Simulation summary

CoNi4 in R-3m
functional: DFT-r2SCAN
thermal pressure at 300 K (a): 7.5 MPa/K
thermal pressure at 300 K (b): 7.5 MPa/K
thermal pressure at 300 K (c): 6.9 MPa/K

MgHf2O5 in Cmcm
functional: DFT-r2SCAN
thermal pressure at 300 K (a): 2.4 MPa/K
thermal pressure at 300 K (b): 2.5 MPa/K
thermal pressure at 300 K (c): 2.7 MPa/K

europium iron arsenide in I4/mmm
functional: DFT-r2SCAN
thermal pressure at 300 K (a): 2.9 MPa/K
thermal pressure at 300 K (b): 2.9 MPa/K
thermal pressure at 300 K (c): 2.4 MPa/K

TiTa2C3 in Immm
functional: DFT-r2SCAN
thermal pressure at 300 K (a): 5.6 MPa/K
thermal pressure at 300 K (b): 5.2 MPa/K
thermal pressure at 300 K (c): 5.2 MPa/K